Simulation summary

RPBE gives the palladium (111) surface (remark: the slab's magnetism may be an artefact) a work function Φ of 5.0 eV.
RPBE//rev-vdW-DF2 gives the (111) surface of orthorhombic HfSi (hafnium monosilicide) (space group Pnma, no. 62) (outer planes as cut: Hf/Si/Si/Hf at depths of 0.0/0.7/1.0/1.7 Å, axes: 6.9 × 3.8 × 5.2 Å) (remark: not checked against measurements) a work function Φ of 3.4 eV.
RPBE//rev-vdW-DF2 gives the (010) surface of ZrSi2 (space group Cmcm) (outer planes as cut: Si/Zr/Si2/Zr at depths of 0.0/0.8/2.9/5.0 Å, axes: 3.7 × 14.8 × 3.7 Å) (remark: not checked against measurements) a work function Φ of 4.1 eV. When ZrSi2 (Cmcm) is measured, the work function is 3.9 eV (approximate mid-value of reported values).
r²SCAN+rVV10 on rescaled PBEsol geometries gives the (112) surface of NiSi2 (nickel disilicide) (fluorite structure, unreconstructed, terrace ending in a whole Si-Ni-Si layer, vicinal to (111), lowest-energy edge termination in PBEsol at midway chemical potentials, whose least coordinated atom is Si with 5 neighbours, stoichiometric) (remark: not checked against measurements) a work function Φ of 5.0 eV.
RPBE//rev-vdW-DF2 gives the (10-11) surface of hexagonal VSi2 (vanadium disilicide) (space group P6_222, no. 180) (outer planes as cut: VSi/Si/Si2/Si at depths of 0.0/0.5/1.1/1.7 Å) (remark: not checked against measurements) a work function Φ of 4.1 eV. As measured, VSi2 (P6222) has a work function of 3.2 eV (298 K).
DFT (r2SCAN) gives (111) cleavage through a layer of interstitial N in cubic Rh (rhodium) (space group Fm-3m, no. 225) (N coverage 4.0 atoms nm⁻² or 1 per 4 primitive 1×1 cells, no net cell charge, cleavage through a 2.19 Å interlayer gap, N on the relaxed free surface after separation) a work function Φ (of the face with N) of 5.6 eV.
r²SCAN+rVV10 predicts that bare NiSi(010), in the setting Pnma, whose b is the shortest axis (in the lower form that is left once adsorbed TaF5 is removed) (remark: the thin slab distorts) has a work function Φ of 4.7 eV.
DFT-PBEsol predicts that Ta-alloyed Ru(0001), with a top-layer Ta fraction of 0.25 (remark: the added element's arrangement is assumed) has a work function Φ of 5.1 eV.
RPBE//rev-vdW-DF2 predicts that the (211) surface of tetragonal CuAl2 (copper dialuminide) (space group I4/mcm, no. 140) (outer planes as cut: Cu/Al/Al/Al at depths of 0.0/0.2/0.5/0.7 Å, axes: 6.0 × 6.0 × 4.9 Å) (remark: not checked against measurements) has a work function Φ of 4.0 eV.
r²SCAN+rVV10 gives Co(0001) with Mo in a quarter of its top layer (remark: the added element's arrangement is assumed) a work function Φ of 5.1 eV.
DFT (r2SCAN) gives the (100) surface of cubic C (carbon) (space group Fd-3m, no. 227) (19.6 Å slab model cut between planes separated by 0.89 Å, atomic positions optimized in a (1×1) cell) a work function Φ of 6.8 eV. When it is measured, the work function is 3.7 eV (diamond, single crystal, (100) face).
r²SCAN+rVV10 gives Mg-alloyed Cu(100), with a top-layer Mg fraction of 0.25 (remark: the added element's arrangement is assumed) a work function Φ of 4.0 eV.